Computed values

compound  space group  system  theory  remark  result
isolated He⁰–Os⁰ atom pair  -  lowest electronic state found, head-on collision, by centre-of-mass energy  scalar-relativistic Hartree-Fock  not checked against measurements  turning-point distance for a collision energy of 300 eV 0.475 Å; turning-point distance for a collision energy of 1000 eV 0.3003 Å; turning-point distance for a collision energy of 3000 eV 0.1841 Å
the gas-phase dissociative ionization e⁻ + Ru(PhEt)(cod) → Ru(cod) + PhEt⁺ + 2 e⁻  -  PhEt: ethylbenzene, cod: 1,5-cyclooctadiene  B2GP-PLYP-D3(BJ)//ωB97X-D3(BJ)  not checked against measurements  E_th (thermochemical, 0 K) 11.64 eV
a-In-Zn-O (cation ratio In:Zn = 1:1)  -  O atom (bonded to 1 In and 3 Zn; 3.02 Å from the defect) at an O vacancy (charge 0; the missing O was bonded to 3 In and 1 Zn; nearest metals Zn at 1.8 Å, In at 2.0 Å, In at 2.5 Å, In at 2.7 Å and Zn at 2.8 Å)  LAK on r2SCAN geometries  such values missed their lab check; a learned potential made the glass  ¹⁷O quadrupole coupling C_Q (eQV_zz/h) 3.83 MHz
gas-phase dissociative electron attachment e⁻ + Zr(iPr)Cl3 → ZrCl3⁻ + iPr  -  -  PBE0-D3(BJ)//ωB97X-D3(BJ)  not checked against measurements; a ground state's spin is unsure  E_th (thermochemical, 0 K) 1.31 eV
Li and In co-doped wurtzite ZnO (16.7% and 16.7% of cation sites, respectively)  -  stress-free, one quasi-random Zn32Li8In8O48 cell, single domain  GGA-PBEsol  not checked against measurements; the gap is narrow, which makes responses unsure  C11 157 GPa; C12 93 GPa; C13 84 GPa; C33 126 GPa; C44 33 GPa
the reaction Ni(dmap)* → Ni(CH3N(CH2)CH2CH(CH3)O)* + H* on Ni-terminated δ-Ni2Si(100) (axes b < a < c)  -  dmap: 1-dimethylamino-2-propoxide  r2SCAN+rVV10//rev-vdW-DF2  the same calculation in rev-vdW-DF2 missed its lab check; the barrier may be too low, as DFT didn't follow the whole path  forward activation barrier from the adsorbed reactant 1.07 eV
alpha-GaN  -  Cd–vacancy defect pair (CdGa–VN), net spin 0 μB at charge +2 and 1 μB at charge +1  HISS  one charge is never the lowest (negative U); such values missed their lab check  luminescence band width at 0 K for capture of an electron by the defect with charge +2 0.40 eV
[MoO₂(C₆H₅O)(OH)(H₂O)₂](aq)  -  distorted octahedral, singlet, ligand bound by 1 phenolic O; ligand, in any protonation state: phenolate  ωB97M-V/SMD//B3LYP-D4 with no outer waters  -  q_IAO(Mo) 1.87 e; intrinsic atomic orbital charge on the phenolate ligand -0.46 e; average oxo ligand charge (IAO) -0.62 e; partial charge on the hydroxide ligand from intrinsic atomic orbital analysis -0.42 e; IAO charge per coordinated H2O (avg.) 0.12 e; max q_IAO(H) 0.431 e
electron-attachment-induced cleavage of vapor-phase BeH₂ into neutral BeH and the atomic hydrogen anion  -  -  r2SCAN-D4//ωB97X-D3(BJ)  not checked against measurements  E_th (thermochemical, 0 K) 3.09 eV
an extra Cu atom in amorphous GeS2  -  charge +1, Fermi level at mid-gap, mean over cells' lowest sites  PBEsol on r2SCAN geometries  not checked against measurements; a learned potential made the glass; the guest binds to a flaw of the glass in some cells  dissolution energy relative to bulk Cu 0.04 eV; solution energy referenced to the isolated Cu atom -4.04 eV
gaseous SeH(iPr)  -  name: hydrido(isopropyl)selenium  r2SCAN-D4//ωB97X-D3(BJ)  this method's mean absolute error is over its lab check's limit  VIE 8.61 eV
reaction B(SH)₃(g) + e⁻ → B(SH)₂⁺(g) + SH⁻(g) + e⁻  -  -  B2GP-PLYP-D3(BJ)//ωB97X-D3(BJ)  not checked against measurements  E_th (thermochemical, 0 K) 8.97 eV
clean W(110) surface  -  MoF6 adsorbed on a full inhibitor layer of 3-hexyne (bound by hexyne → C6H9* + ½ H2; 3.4 per nm²), 1.48 nm² cell  r2SCAN+rVV10  not checked against measurements; the adsorbed precursor is ionized, so this holds only at about one per cell  molecular ΔE_ads (negative for binding) -1.33 eV
amorphous InGaZnO4 (cooled at 270 K/ps)  -  24 Zn atoms, defect-free, quenched sample 4  r²SCAN  not checked against measurements; a learned potential made the glass  mean Zn 1s core-level binding-energy shift in the initial-state approximation for the 17 sites bonded to 4 O, with respect to the mean of all Zn sites 0.09 eV; mean Zn 1s core-level binding-energy shift in the initial-state approximation for the 5 sites bonded to 5 O, with respect to the mean of all Zn sites -0.29 eV
Mo  Im3̄m, #229  F–vacancy complex, F next to 5 Mo, including the vacancy's formation, F taken from F2 gas  r2SCAN+rVV10 on rescaled r2SCAN geometries  not checked against measurements  solution energy without ZPE correction 1.07 eV; heat of solution with the ZPE correction calculated in r2SCAN 1.08 eV
ZnO in the NaCl (B1) structure containing 50% cadmium on the metal sites  -  stress-free, one quasi-random Zn24Cd24O48 cell  r2SCAN+rVV10  an electronic state is unsure  mean net Bader charge of Zn 1.31 e; mean net Bader charge of Cd 1.25 e; mean net Bader charge of O -1.28 e
bare monoclinic HfO2(-111)  -  ordered monolayer of the carboxylic acid C13H10O2 (R-COOH → RCOO* + H*, R = biphenyl-4-yl, H* on a surface anion), 2.29 molecules per nm², 1 per cell  BEEF-vdW on rev-vdW-DF2 geometries  not checked against measurements  energy of reaction per attached molecule starting from the unfunctionalised substrate and the gas (negative if downhill) -2.60 eV
antipolar Pbca phase of Hf₀.₅Zr₀.₅O₂ with Ca substituted on 3.12% of the cation sites and 1.56% of the O sites vacant for charge compensation  -  clamped to the polar phase's (111) plane at +2% biaxial strain, in its own lowest orientation, one quasi-random Zr16Hf15CaO63 cell  r2SCAN+rVV10  -  effective coordination number of O 3.4; average length of bonds to O 2.152 Å
the aqueous cleavage of the Si-Ge bond of SiHF2-GeH3 (a cluster model of SiGe) by OH⁻  -  3 further explicit waters, etchant at 1 mol/L, associative path  r2SCAN-D4/SMD//B3LYP-D4  this method missed its lab check; the change with temperature is unreliable; rough, as its top isn't a saddle; ωB97M-V's barriers for Ge and SiGe are far above those from measured etch rates  log10 of the per-bond transition state theory rate in s⁻¹ at 80 °C in 1 M etchant 6.0
amorphous WO₃ with an OH density of 4.1 nm⁻², as a model of native W oxide  -  acetylacetone (enol) adsorbed, 1.46 nm² cell, gas at 10 Pa  transition-state theory on optB88-vdW//r2SCAN+rVV10  not checked against measurements; one patch of a glass that a learned potential made  log₁₀ of the equilibrium fractional surface coverage of the undissociated molecule at 250 °C, reactions excluded -4.4
initially bare rutile SnO2(110), after adsorbing 4.7 HCl per nm²  -  1.29 nm² cell  r2SCAN+rVV10  from a provisional projection; sensitive to the slab's thickness  ICOHP_avg,before of retained O–Sn back bonds for surface O that ends up bonded to 1 added H -6.07 eV; avg. ICOHP (O–Sn back bonds, intact), after modification, surface O bound to 1 added H -4.21 eV
dissociative electron ionisation of an isolated ZrH₂ molecule into ZrH⁺, atomic hydrogen and 2 outgoing electrons  -  -  CCSD(T)//ωB97X-D3(BJ)  not checked against measurements  E_th (thermochemical, 0 K) 9.63 eV
Cu2 Sc1  I4/mmm, #139  -  r2SCAN + SOC  not checked against measurements  Sharvin conductance per unit area through the (001) plane 0.470 ×10¹⁵ S/m²; Sharvin conductance per unit area through the (100) plane 0.533 ×10¹⁵ S/m²; Sharvin conductance per unit area through the (110) plane 0.574 ×10¹⁵ S/m²; Sharvin conductance per unit area through the (101) plane 0.538 ×10¹⁵ S/m²; Sharvin conductance per unit area through the (111) plane 0.569 ×10¹⁵ S/m²; direction-averaged specific Sharvin conductance 0.538 ×10¹⁵ S/m²
the gas-phase reaction Li(NMe2) → LiH + MeN=CH2  -  -  ωB97M-V//PBE0-D3(BJ)  not checked against measurements; the saddle lies below the separated products  single-step barrier height in enthalpy at 298 K 87.6 kJ/mol; Δ‡G (one step, 298 K, 1 bar) 85 kJ/mol; Δ‡G (one step, 500 K, 1 bar) 83 kJ/mol; Δ‡G (one step, 700 K, 1 bar) 80 kJ/mol
Si(100)-(2×1) with 0.5 ML OH and 0.5 ML H, one of each per dimer, every OH on the same side of the dimer row  -  reaction O-H* + HfCl4 → O-HfCl3* + HCl (first ligand exchange), 1.18 nm² cell  transition-state theory on RPBE//r2SCAN+rVV10  r2SCAN+rVV10 missed its lab check on barriers  log rate (base 10, s⁻¹ per free site) with the gas at 1 Torr as the initial state, at 300 °C -6.9; log rate (base 10, s⁻¹ per free site) with the gas at 1 Torr as the initial state, at 400 °C -5.8
adsorbate-free Ge(001)-(2×1) strained biaxially by −1.5% in the surface plane  -  reaction SiH2Cl2(g) → SiHCl2* + H* (dissociative adsorption) at the two atoms of one dimer (bare Ge and bare Ge), 2.48 nm² cell  r2SCAN+rVV10  -  transition-state interatomic distance of the Si–Ge bond made in the reaction 2.63 Å; transition-state interatomic distance of the H–Ge bond made in the reaction 1.73 Å; R(Si-H) in the transition-state geometry, bond broken 1.69 Å; lower bound on the TS imaginary frequency 84 cm^-1
formation of SiHBr₂* and an adsorbed bromine atom from SiHBr₃* on silicon-terminated C49-type TiSi₂(021) (Miller indices for a < c < b)  -  -  harmonic transition-state theory on rev-vdW-DF2  this method missed its lab check on barriers; the saddle is mainly another motion than the bond's breaking; further bonds break past the saddle  log10 of the rate constant of the forward reaction in s⁻¹ at 200 °C 11.2; log10 of the rate constant of the forward reaction in s⁻¹ at 300 °C 11.4; log10 of the rate constant of the forward reaction in s⁻¹ at 400 °C 11.5; log₁₀(k_−1/s⁻¹), reverse step, per site with θ = 1 for each reacting adsorbate, T = 300 °C -1.0; log10 of the reaction probability per incident gas molecule at 300 °C -2.1
bare RuAl(110)  -  Ge atom (in ClGe; bonded to Cl, and to 2 Ru of the surface) of reacted GeCl4 (split into ClGe (on Ru) and 3 × Cl (on Al and Ru)), coverage 1.00 per nm²  PBEsol ΔSCF on r2SCAN+rVV10 geometries  not checked against measurements; a 3p hole stands in for the 3d one; other products may be lower  Ge 3d5/2 chemical shift from germanium bonded to 4 Cl in the free GeCl₄ molecule, vacuum-referenced by adding the adsorbate-free surface's work function -5.08 eV
vacancy of oxygen at the 180-degree domain wall on (010) in polar orthorhombic (Pca21) Hf₀.₅Zr₀.₅O₂  -  with the tetragonal pattern reversed and the polar layers in register, which is locally Pbca, cations ordered in planes that alternate along c, charge 0, defect at (0.25, 0.75, 0.25) of the non-polar parent's cell, 3-fold O site, one defect per 53 Å² of wall, wall moving with oxygen crossing the cation plane  LDA on r2SCAN+rVV10 geometries  not checked against measurements  E_b (wall step through the defect, easier direction) 0.685 eV; barrier to the wall stepping through the defect in the less favorable direction 0.757 eV; maximum cumulative energy rise as the domain wall passes the defect, easier direction 0.809 eV; overall activation energy for the domain wall to cross the defect, harder direction 0.829 eV; energy barrier for moving the defect-free domain wall over the same wall area 0.766 eV
2H-MoSe2 (P63/mmc) with V on 2% of the Mo sites (3.2×10²⁰ cm⁻³)  -  bulk layered crystal, periodic array of neutral dopants, at the undoped r2SCAN+rVV10 lattice, no spin-orbit coupling  TASK on r2SCAN+rVV10 geometries  the same calculation in HSE06 missed its lab check  computed energy gap change due to doping, between the band edges of host character -0.035 eV
the reaction SiHOC(CH3)(CHC(CH3)(O))* → SiOC(CH3)(CHC(CH3)(O))* + H* on Ru/Si-terminated CsCl-type RuSi(110)  -  -  RPBE//rev-vdW-DF2  not checked against measurements  energy change of the surface reaction, each species adsorbed on its own -0.19 eV
clean (010)-oriented NiSi surface (Pnma convention, b shorter than a and c)  -  surface Ni atom (bonded to 5 Si, and to Cl and Ti of the adsorbate; 0.3 Å above the adsorbate-free surface's top heavy atom) beside reacted TiCl4 (split into Cl3Ti (on Ni and Si) and Cl (on Si)), coverage 0.89 per nm²  PBEsol ΔSCF on r2SCAN+rVV10 geometries  its lab check passed, but had no case like this; the thin slab distorts; the surface is metastable, as it has a lower form; other products may be lower  Ni 2p3/2 relative binding energy (substrate line set to zero) -0.90 eV